Simulation summary

Compound & Space group & System & Functional & Remark & Result \\
\hline
an extra K atom in amorphous W64B20N16 & - & relaxed from the largest voids, mean over sites & r²SCAN & a learned potential made the glass & Bader partial charge of potassium at rest, not at the saddle point 0.60 e; Bader volume of K at its equilibrium site 13.2 Å3; atomic magnetic moment of K at a local energy minimum 0 μ_B; separation of the potassium atom from its closest neighbor in the relaxed state 2.40 Å \\
potassium interstitial in amorphous WSi$_{2}$ & - & inserted into the largest voids, then relaxed, average over sites & r²SCAN & a learned potential made the glass & Bader partial charge of potassium at rest, not at the saddle point 0.59 e; Bader volume of K at its equilibrium site 13.9 Å3; atomic magnetic moment of K at a local energy minimum 0 μ_B; separation of the potassium atom from its closest neighbor in the relaxed state 2.71 Å \\
vanadium nitride VN & P$\bar{6}$m2 & K on the vanadium site (K$_{V}$) & r²SCAN & a structure wasn't relaxed in its final electronic state & q$_{Bader}$(K) 0.56 e; atomic magnetic moment of potassium 0.04 μ_B; relaxation volume 11.6 Å3; shortest K-N interatomic distance 2.26 Å; shortest K-V interatomic distance 2.66 Å \\